{"compound": "encounter complex in the gas-phase protolytic reaction of RuCl₄ with N₂H₄ yielding Ru(NH₂NH)Cl₃ and HCl", "system": "spin-zero state", "method": "ωB97X-D3(BJ)", "remark": "a ground state's spin is unsure", "entropy with respect to the infinitely separated reactants (298 K, 1 bar) [J/(mol K)]": -164.4}
{"compound": "ligand-exchange intermediate for Mo(CH₂CHCH₂)₄(g) + BH₃(g) → MoH(CH₂CHCH₂)₃(g) + BH₂CH₂CHCH₂(g)", "system": "singlet state, old and new bonds both present", "method": "ωB97X-D3(BJ)", "entropy with respect to the infinitely separated reactants (298 K, 1 bar) [J/(mol K)]": -137.5, "net charge of the first reactant fragment from Hirshfeld population analysis [e]": 0.30}